Calculated properties

RPBE gives N diffusion along the coincidence interface of Mo(110) with N-terminated TiN(111) (matched at 14:13 surface cells, rotated by 0.8°, TiN strained by 0.2% and -2.7%) (remark: the same calculation in r2SCAN missed its lab check; an idealized interface) an energy of the substitutional N above the most stable state of N there of 0.77 eV and an energy of the interstitial N above the most stable state of N there of 0.00 eV.
RPBE gives boundary diffusion of N in hcp Ru along the (10-12)[1-210] symmetric tilt boundary (remark: the same calculation in r2SCAN missed its lab check) an energy of the substitutional N above the most stable state of N there of 1.22 eV and an energy of the interstitial N above the most stable state of N there of 0.00 eV.